According to PET-OMAD-S+D3(BJ) (machine-learned potential), PdN2F14 (I4/m) (+1.5% biaxial strain in the (001) plane) has a strain energy of 0.400 meV atom⁻¹ and an avg. in-plane stress (+ = tension) of 0.284 GPa. According to PET-OMAD-S (machine-learned potential), lithium orthoarsenate (P-43n) (+3% biaxial strain in the (001) plane) has a strain energy of 7.265 meV atom⁻¹ and an avg. in-plane stress (+ = tension) of 3.559 GPa. At the DFT-r2SCAN level, stannite ZnAg2SiSe4 (-0.5% biaxial strain in the (001) plane) shows a strain energy of 0.254 meV atom⁻¹ and an avg. in-plane stress (+ = tension) of -0.317 GPa. At the DFT-PBEsol level, Ga2B3N5 (Cm) (-1.5% biaxial strain in the (010) plane) shows a strain energy of 8.224 meV atom⁻¹ and an avg. in-plane stress (+ = tension) of -11.21 GPa. According to DFT-PBEsol, Ni2Pd2TiZr2As4 (Pm) (+3% biaxial strain in the (001) plane) has a strain energy of 20.28 meV atom⁻¹ and an avg. in-plane stress (+ = tension) of 6.383 GPa. According to MACE-MPA-0 (machine-learned potential), Ba2HfO4 (I4/mmm) (-0.5% biaxial strain in the (110) plane) has a strain energy of 0.592 meV atom⁻¹ and an avg. in-plane stress (+ = tension) of -1.127 GPa. According to vdW-DF3-opt2, TiPt2Al (P4/mmm) (-3% biaxial strain in the (001) plane) (remark: doubtful) has a strain energy of 16.96 meV atom⁻¹. At the r²SCAN+D3(BJ) level, C8H6S2 (P21/c) (+1.2% shear strain between [001] and [010]) shows a strain energy of 0.035 meV atom⁻¹ and a shearing stress of 0.077 GPa. According to rev-vdW-DF2, Ge6SnTe8 (R-3) (+0.75% shear strain between [11-20] and [0001]) has a strain energy of 0.030 meV atom⁻¹ and a shearing stress of 0.042 GPa. At the DFT-r2SCAN level, CuInSi2O6 (R3) (-0.5% biaxial strain in the (0001) plane) shows a strain energy of 0.832 meV atom⁻¹ and an avg. in-plane stress (+ = tension) of -2.330 GPa. At the Vashishta (force field) level, 36H-carborundum (P3m1) (+4.5% shear strain between [0001] and [11-20]) shows a strain energy of 7.935 meV atom⁻¹ and a shearing stress of 5.373 GPa. At the DFT-PBEsol level, Sr2Rh2GeSi (P4mm) (-2% biaxial strain in the (001) plane) (remark: doubtful) shows a strain energy of 7.647 meV atom⁻¹. According to PBEsol+D3(BJ), montroydite (mercury monoxide) (Pnma) (+0.75% uniaxial strain along [100]) (remark: doubtful: it relaxed to a cell whose proportions differ from the given one's by over 8%) has a strain energy of 0.156 meV atom⁻¹ and a uniaxial stress (tension positive) of 0.458 GPa. According to SevenNet-l3i5 (machine-learned potential), CoTiSi (Pnma) (-2.4% biaxial strain in the (001) plane) has a strain energy of 11.14 meV atom⁻¹ and an avg. in-plane stress (+ = tension) of -5.844 GPa. According to DFT-r2SCAN, Sr2SnH8 (C2/m) (+1% biaxial strain in the (001) plane) has a strain energy of 0.394 meV atom⁻¹ and an avg. in-plane stress (+ = tension) of 0.613 GPa. At the DFT-r2SCAN level, Zn2PdCu3Ca (Fmm2) (-0.8% biaxial strain in the (001) plane) shows a strain energy of 1.121 meV atom⁻¹ and an avg. in-plane stress (+ = tension) of -1.513 GPa. According to PET-OMAD-S+D3(BJ) (machine-learned potential), ordered In0.25Al0.625Ga0.125Te0.5S0.5 (Cm) (+2.4% biaxial strain in the (100) plane) has a strain energy of 5.704 meV atom⁻¹ and an avg. in-plane stress (+ = tension) of 1.418 GPa. At the DFT-r2SCAN level, Ir2TiWO8 (Cmm2) (+1% biaxial strain in the (100) plane, other dimensions held) shows a strain energy of 3.860 meV atom⁻¹ and an avg. in-plane stress (+ = tension) of 5.944 GPa. At the PET-OMat-S (machine-learned potential) level, Pt7MnSi2 (I4/mmm) (-2% uniaxial strain along [001]) shows a strain energy of 3.655 meV atom⁻¹ and a uniaxial stress (tension positive) of -3.804 GPa. According to PET-OMAD-S (machine-learned potential), W2Pt2AlCu (P21/m) (-1% biaxial strain in the (001) plane) has a strain energy of 2.886 meV atom⁻¹ and an avg. in-plane stress (+ = tension) of -3.215 GPa. According to DFT-PBEsol, ordered InP0.8Sb0.2 (I-4m2) (-1.5% uniaxial strain along [001]) has a strain energy of 0.935 meV atom⁻¹ and a uniaxial stress (tension positive) of -0.736 GPa. According to PET-MAD-S 1.6 (machine-learned potential), ordered Sc0.6In0.2Al0.2N (R3m) (+1.5% biaxial strain in the (10-10) plane, other dimensions held) has a strain energy of 7.686 meV atom⁻¹ and an avg. in-plane stress (+ = tension) of 7.218 GPa. According to DFT-PBEsol, ordered Ga0.5Al0.5Se (I4/mcm) (+1.5% biaxial strain in the (001) plane) has a strain energy of 1.865 meV atom⁻¹ and an avg. in-plane stress (+ = tension) of 0.948 GPa. According to SevenNet-0 (machine-learned potential), FeV3Nb2 (R-3m) (+0.8% biaxial strain in the (0001) plane) has a strain energy of 1.191 meV atom⁻¹ and an avg. in-plane stress (+ = tension) of 1.629 GPa. According to SevenNet-l3i5 (machine-learned potential), Fe5PtPd3Ni (P4mm) (-1% biaxial strain in the (100) plane) has a strain energy of 1.965 meV atom⁻¹ and an avg. in-plane stress (+ = tension) of -2.268 GPa. According to CHGNet 0.3.0 (machine-learned potential), HfBa2STe2Se (Immm) (-0.8% biaxial strain in the (010) plane) has a strain energy of 0.816 meV atom⁻¹ and an avg. in-plane stress (+ = tension) of -0.492 GPa. At the PET-OMAD-S (machine-learned potential) level, CdMgGe (F-43m) (+0.75% uniaxial strain along [111]) shows a strain energy of 0.221 meV atom⁻¹ and a uniaxial stress (tension positive) of 0.473 GPa. According to Tersoff (force field), ordered Si0.5Ge0.5 (P-4m2) (+1% biaxial strain in the (100) plane) has a strain energy of 2.453 meV atom⁻¹ and an avg. in-plane stress (+ = tension) of 1.820 GPa. According to EAM (force field), Al3Ag4 (I4mm) (+2.4% biaxial strain in the (001) plane, other dimensions held) has a strain energy of 11.01 meV atom⁻¹ and an avg. in-plane stress (+ = tension) of 3.985 GPa. According to DFT-r2SCAN, KClF6 (R-3m) (-0.8% biaxial strain in the (11-20) plane) has a strain energy of 0.695 meV atom⁻¹ and an avg. in-plane stress (+ = tension) of -0.368 GPa. At the r²SCAN+D3(BJ) level, Bi8Te3 (R-3m) (-3% uniaxial strain along [0001]) shows a strain energy of 2.727 meV atom⁻¹ and a uniaxial stress (tension positive) of -0.856 GPa. According to r²SCAN+D4, C2H6N10O2 (P-1) (+2% biaxial strain in the (001) plane) has a strain energy of 1.180 meV atom⁻¹ and an avg. in-plane stress (+ = tension) of 1.007 GPa.